formula & symmetry & case & method & d(V–C) of the most stretched bond at tensile strain ε = 0% [Å] & d(V–C) of the most stretched bond at tensile strain ε = 1% [Å] & d(V–C) of the most stretched bond at tensile strain ε = 2.5% [Å] & d(V–C) of the most stretched bond at tensile strain ε = 5% [Å] & d(V–C) of the most stretched bond at tensile strain ε = 7.5% [Å] & d(V–C) of the most stretched bond at tensile strain ε = 10% [Å] \\
\hline
V2AlC & P63/mmc & MAX-phase structure, in tension along [10-10], other stresses relaxed & DFT (r2SCAN) & 2.010 & 2.019 & 2.033 & 2.060 & 2.093 & 2.129 \\